Computed values

Ti4NiAg (P4/mmm), +2% biaxial strain in the (110) plane by HSEsol -> density of states within about 0.2 eV of the Fermi level 0.512 states/eV per atom, energy relative to the unstrained cell 6.529 meV/atom, mean in-plane stress, positive in tension 3.391 GPa